- Nb at the Cu/TiN coincidence phase boundary with (111) planes facing each other and Ti-terminated TiN, lowest-energy site, one solute atom per 0.66 nm², 4:3 surface unit cell match, twist angle 30°, TiN strain -2.4% and -2.4%: r2SCAN (remark: an idealized interface, with no sites tried inside the TiN) shortest Nb-Ti distance from the solute 2.52 Å, shortest Nb-Cu distance from the solute 2.54 Å, Bader charge of the Nb solute 0.63 e, Hirshfeld magnetic moment of the Nb solute 0.00 μB, Voronoi volume of the Nb solute 13.5 Å³